Simulation summary

| Compound | Symmetry | Case | Functional | Remark | Result |
|---|---|---|---|---|---|
| SiO2 on the polar faces of 4H-SiC | - | C atom (bonded to 1 H at 1.08 Å and 3 Si at 1.86 to 1.87 Å; bonded to the added H; 0.8 Å into the 4H-SiC from the interface at the C face (000-1) of 4H-SiC) at interstitial H (charge 0; spin moment 1 μB; 0.3 Å into the amorphous SiO2 from the interface at the C face (000-1) of 4H-SiC) in a stack | PBEsol ΔSCF on HSE06 geometries | atoms' shifts narrowly missed their lab check; one small model of the interface; the mean of any spin-split line | defect-induced shift in the C 1s binding energy of the same atom -0.29 eV |
| hydroxylated (-111) surface of monoclinic HfO2 with 2.3 terminal and 2.3 bridging OH groups per nm² | - | C atom (in C9H21HfO3; bonded to H, O and 2 C; one of 3 alike) of the adsorbed product of the step O-H* + Hf(OiPr)4 → O-Hf(OiPr)3* + iPrOH, coverage 0.76 × 10¹⁴ cm⁻² | r²SCAN ΔSCF on r²SCAN+rVV10 geometries | not checked against measurements; the product may have lower forms | core-level C 1s binding-energy shift (relative to C bonded to H, O and 2 C in gaseous Hf(OiPr)4) 0.07 eV; initial-state part of the C 1s shift (relative to C bonded to H, O and 2 C in gaseous Hf(OiPr)4) 0.87 eV; final-state (screening) part of the C 1s shift (relative to C bonded to H, O and 2 C in gaseous Hf(OiPr)4) -0.80 eV |
| CH3-functionalized a-SiO2 with 4.1 Si-CH3 sites per nm² | - | C atom (in C5H10O2; bonded to 3 H and C; one of 3 alike) of reacted tBuCOOH (turned into C6H13O2 (with CH3 from the slab, on Si)), coverage 0.69 × 10¹⁴ cm⁻² | r²SCAN ΔSCF on r²SCAN+rVV10 geometries | not checked against measurements; one small patch, and a learned potential made the glass; other products may be lower | core-level C 1s binding-energy shift (relative to C bonded to 3 H and C in gaseous tBuCOOH) -1.23 eV; initial-state part of the C 1s shift (relative to C bonded to 3 H and C in gaseous tBuCOOH) -0.50 eV; final-state (screening) part of the C 1s shift (relative to C bonded to 3 H and C in gaseous tBuCOOH) -0.73 eV |
| 4H-SiC | - | H-vacancy pair (H(i)–V(Si)), 4H polytype, charge -3, on the Si site with 4 C at 1.88 to 1.89 Å, atom: C with 3 Si at 1.77 to 1.78 Å, 2.1 Å from the defect | HSE06 ΔSCF on r²SCAN geometries | such values missed their lab check | C 1s core-level shift relative to the same site in the perfect crystal -3.01 eV; ΔEB(C 1s) relative to the perfect-crystal C site average -3.04 eV |
| (2×2) phase of fcc-site O on Ir(111) at 1/4 ML coverage | - | C atom (in C14H17Ru; bonded to 3 H and C) of the adsorbed product of the step Ru(EtCp)2 → C14H17Ru* + H* (Ru(EtCp)2 dissociates at a C-H bond of an ethyl's CH3), coverage 0.98 × 10¹⁴ cm⁻² | r²SCAN ΔSCF on r²SCAN+rVV10 geometries | not checked against measurements; the product may have lower forms | core-level C 1s binding-energy shift (relative to C bonded to 3 H and C in gaseous Ru(EtCp)2, after adding the adsorbate-free surface's work function) -0.40 eV; initial-state part of the C 1s shift (relative to C bonded to 3 H and C in gaseous Ru(EtCp)2, after adding the adsorbate-free surface's work function) 1.07 eV; final-state (screening) part of the C 1s shift (relative to C bonded to 3 H and C in gaseous Ru(EtCp)2, after adding the adsorbate-free surface's work function) -1.47 eV |
| dimerized Si(100) (2×1) with a monolayer of Cl, one on each dimer atom | - | C atom (in C4H10Al; bonded to 3 H and C; one of 2 alike) of reacted AlEt3 (split into C4H10AlCl (with Cl from the slab, with no bond to the surface) and C2H5 (on Si)), coverage 0.85 × 10¹⁴ cm⁻² | r²SCAN ΔSCF on r²SCAN+rVV10 geometries | not checked against measurements; other products may be lower | ΔBE(C 1s) vs. C bonded to 3 H and C in AlEt3(g) -0.92 eV; initial-state part of the C 1s shift (relative to C bonded to 3 H and C in gaseous AlEt3) 0.19 eV; final-state (screening) part of the C 1s shift (relative to C bonded to 3 H and C in gaseous AlEt3) -1.11 eV |
| beta-Ga2O3 | C2/m | C on O's site next to interstitial Ga, charge +1, on the Ga site with 4 O at 1.84 to 1.87 Å and the O site with 3 Ga at 1.84 to 1.94 Å, atom: C with 4 Ga at 1.82 to 1.94 Å, part of the defect | r²SCAN ΔSCF | such values missed their lab check; less sure, as charge may have moved towards the hole | C 1s BE shift referenced to the C_i defect with charge +4 -10.12 eV; core-hole screening contribution to the C 1s binding-energy shift with respect to the carbon interstitial with charge +4 -1.16 eV |
| clean Mo(110) surface | - | C atom (bonded to 3 H and C; one of 3 alike) of intact adsorbed GaEt3, coverage 0.89 × 10¹⁴ cm⁻² | r²SCAN ΔSCF on r²SCAN+rVV10 geometries | not checked against measurements; at best metastable, as a reacted form is lower | C 1s core-level shift vs. C bonded to 3 H and C in gaseous TEGa (adsorbate-free surface work function added) -1.06 eV; initial-state part of the C 1s shift (relative to C bonded to 3 H and C in gaseous GaEt3, after adding the adsorbate-free surface's work function) 1.13 eV; final-state (screening) part of the C 1s shift (relative to C bonded to 3 H and C in gaseous GaEt3, after adding the adsorbate-free surface's work function) -2.19 eV |
| clean Cu(111) surface | - | C atom (in C3H7Cl2Si; bonded to 2 H and 2 C) of reacted Si(nPr)Cl3 (split into C3H7Cl2Si (on Cu) and Cl (on Cu)), coverage 1.14 × 10¹⁴ cm⁻² | PBEsol ΔSCF on r²SCAN+rVV10 geometries | not checked against measurements; other products may be lower | core-level C 1s binding-energy shift (relative to C bonded to 2 H and 2 C in gaseous Si(nPr)Cl3, after adding the adsorbate-free surface's work function) -1.83 eV |
| bare α-Al2O3(0001) | - | C atom (bonded to 3 H and Si; one of 3 alike) of intact adsorbed SiMe3Cl, coverage 0.73 per nm² | HSE06 ΔSCF on r²SCAN+rVV10 geometries | not checked against measurements; at best metastable, as a reacted form is lower | C 1s binding energy minus that of C bonded to 3 H and one Si in Si(CH3)3Cl gas -0.38 eV |
| clean Rh(111) surface | - | C atom (in C10H10Co2O4; bonded to O and Co, and to 3 Rh of the surface) of reacted dicobalt hexacarbonyl tert-butylacetylene (split into C10H10Co2O4 (on Rh) and 2 × CO (on Rh)), coverage 1.01 × 10¹⁴ cm⁻² | RPBE ΔSCF on r²SCAN+rVV10 geometries | not checked against measurements; other products may be lower | core-level C 1s binding-energy shift (relative to C bonded to O and Co in gaseous CCTBA, after adding the adsorbate-free surface's work function) -2.62 eV |
| clean Ru(0001) surface | - | C atom (bonded to 3 H and S) of intact adsorbed MeSO3H, coverage 0.99 × 10¹⁴ cm⁻² | r²SCAN ΔSCF on r²SCAN+rVV10 geometries | not checked against measurements; at best metastable, as a reacted form is lower; the hole is probably overscreened in this small cell; a charge-transfer final state, so the main line may lie higher | core-level C 1s binding-energy shift (relative to C bonded to 3 H and S in gaseous MeSO3H, after adding the adsorbate-free surface's work function) -0.07 eV; final-state (screening) part of the C 1s shift (relative to C bonded to 3 H and S in gaseous MeSO3H, after adding the adsorbate-free surface's work function) -1.76 eV |
| bare NiSi(010), in the setting Pnma, whose b is the shortest axis | - | C atom (bonded to 2 H, C and Ga, and to Ni of the surface) of intact adsorbed GaEt3, coverage 0.89 per nm² | RPBE ΔSCF on r²SCAN+rVV10 geometries | not checked against measurements; the thin slab distorts; the surface is metastable, as it has a lower form; partly dissociated, with a bond stretched by over 18%; at best metastable, as a reacted form is lower | core-level C 1s binding-energy shift (relative to C bonded to 2 H, C and Ga in gaseous GaEt3, after adding the adsorbate-free surface's work function) -1.39 eV |
| cubic C | Fd-3m | H-Sn pair (H(i)–Sn(C)), charge +1, atom: C with 4 C at 1.54 to 1.55 Å and 1 Sn at 2.57 Å, 1.8 Å from the defect | PBEsol ΔSCF on r²SCAN geometries | such values missed their lab check | EB(C 1s) − EB(C 1s, perfect crystal) 1.41 eV |
| clean (10-10) surface of GaN | - | C atom (in CH3; bonded to 3 H, and to Ga of the surface) of reacted SiMe3(NMe2) (split into C4H12NSi (on Ga and N) and CH3 (on Ga)), coverage 1.01 × 10¹⁴ cm⁻² | r²SCAN ΔSCF on r²SCAN+rVV10 geometries | not checked against measurements; other products may be lower | shift in carbon 1s binding energy from its value for C bonded to 3 H and one Si in N,N-dimethyltrimethylsilylamine vapour -1.02 eV; C 1s BE shift (initial-state only, vs. C bound to 3 H and Si in TMSDMA gas) 0.75 eV; C 1s binding energy shift due to final-state screening (reference: carbon attached to 3 H and one Si in an isolated SiMe3(NMe2) molecule) -1.77 eV |
| bare a-InGaZnO4 | - | C atom (bonded to 3 H and Zn) of intact adsorbed ZnMe2, coverage 0.86 × 10¹⁴ cm⁻² | PBEsol ΔSCF on r²SCAN+rVV10 geometries | not checked against measurements; one small patch, and a learned potential made the glass; at best metastable, as a reacted form is lower | core-level C 1s binding-energy shift (relative to C bonded to 3 H and Zn in gaseous ZnMe2) -0.49 eV |
| clean Co(0001) surface | - | C atom (in CH3; bonded to 3 H, and to 3 Co of the surface) of reacted SiMe3Cl (split into C2H6Si (on Co), CH3 (on Co) and Cl (on Co)), coverage 1.19 × 10¹⁴ cm⁻² | r²SCAN ΔSCF on r²SCAN+rVV10 geometries | not checked against measurements; other products may be lower | C 1s core-level shift relative to C bonded to 3 H and Si in gas-phase SiMe3Cl (adsorbate-free surface's work function added) -1.30 eV; initial-state part of the C 1s shift (relative to C bonded to 3 H and Si in gaseous SiMe3Cl, after adding the adsorbate-free surface's work function) 1.95 eV; final-state (screening) part of the C 1s shift (relative to C bonded to 3 H and Si in gaseous SiMe3Cl, after adding the adsorbate-free surface's work function) -3.25 eV |
| clean (110) surface of RuAl | - | C atom (in C4H4S; bonded to H and 2 C, and to Ru of the surface) of reacted thiophene (rearranged), coverage 1.00 × 10¹⁴ cm⁻² | r²SCAN ΔSCF on r²SCAN+rVV10 geometries | not checked against measurements; other products may be lower | core-level C 1s binding-energy shift (relative to C bonded to H and 2 C in gaseous thiophene, after adding the adsorbate-free surface's work function) -1.34 eV; initial-state part of the C 1s shift (relative to C bonded to H and 2 C in gaseous thiophene, after adding the adsorbate-free surface's work function) 1.65 eV; final-state (screening) part of the C 1s shift (relative to C bonded to H and 2 C in gaseous thiophene, after adding the adsorbate-free surface's work function) -2.99 eV |
| diamond-cubic Ge | - | Sb-C pair (SbGe–CGe), at the measured lattice, charge +1, atom: C with 3 Ge at 2.10 Å and 1 Sb at 2.27 Å, part of the defect | HSE06 ΔSCF on r²SCAN geometries | such values missed their lab check; one k-point can split like atoms by about 0.3 eV | C 1s BE shift referenced to the carbon-on-germanium defect with charge 0 0.38 eV |
| clean W(110) surface | - | C atom (in C6H17N3Si; bonded to 3 H and N; C-N 1.45 Å) of reacted SiH(NMe2)3 (split into C6H18N3Si (on W) and H (on W)), coverage 0.88 × 10¹⁴ cm⁻² | r²SCAN ΔSCF on r²SCAN+rVV10 geometries | not checked against measurements; other products may be lower; the hole is probably overscreened in this small cell | C 1s core-level shift relative to C bonded to 3 H and N in gas-phase SiH(NMe2)3, with the work function of the adsorbate-free surface added -0.58 eV; final-state (screening) part of the C 1s shift (relative to C bonded to 3 H and N in gaseous SiH(NMe2)3, after adding the adsorbate-free surface's work function) -1.72 eV |
| distorted, bare (100) slab of cubic TaN | - | C atom (in C4F6; bonded to 2 F and 2 C; one of 2 alike) of reacted octafluorocyclobutane (split into C4F6 (on Ta) and 2 × F (on Ta)), coverage 0.65 × 10¹⁴ cm⁻² | r²SCAN ΔSCF on r²SCAN+rVV10 geometries | not checked against measurements; the thin slab distorts; the surface is metastable, as it has a lower form; the slab is probably too thin, so it may be 0.4 eV off; other products may be lower | core-level C 1s binding-energy shift (relative to C bonded to 2 F and 2 C in gaseous C4F8, after adding the adsorbate-free surface's work function) -2.82 eV; initial-state part of the C 1s shift (relative to C bonded to 2 F and 2 C in gaseous C4F8, after adding the adsorbate-free surface's work function) 0.23 eV; final-state (screening) part of the C 1s shift (relative to C bonded to 2 F and 2 C in gaseous C4F8, after adding the adsorbate-free surface's work function) -3.05 eV |
| clean Al(111) surface | - | C atom (bonded to 2 C and N) of intact adsorbed aniline, coverage 0.91 × 10¹⁴ cm⁻² | r²SCAN ΔSCF on r²SCAN+rVV10 geometries | not checked against measurements | core-level C 1s binding-energy shift (relative to C bonded to N and 2 C in gaseous aniline, after adding the adsorbate-free surface's work function) -1.15 eV; initial-state part of the C 1s shift (relative to C bonded to N and 2 C in gaseous aniline, after adding the adsorbate-free surface's work function) 1.40 eV; final-state (screening) part of the C 1s shift (relative to C bonded to N and 2 C in gaseous aniline, after adding the adsorbate-free surface's work function) -2.55 eV |
| clean C54 TiSi2(001) surface | - | C atom (bonded to 2 C and F, and to Si of the surface) of intact adsorbed hexafluorobutadiene, coverage 0.64 × 10¹⁴ cm⁻² | PBEsol ΔSCF on r²SCAN+rVV10 geometries | not checked against measurements; the thin slab distorts; the surface is metastable, as it has a lower form; at best metastable, as a reacted form is lower | core-level C 1s binding-energy shift (relative to C bonded to 2 C and F in gaseous C4F6, after adding the adsorbate-free surface's work function) -4.17 eV |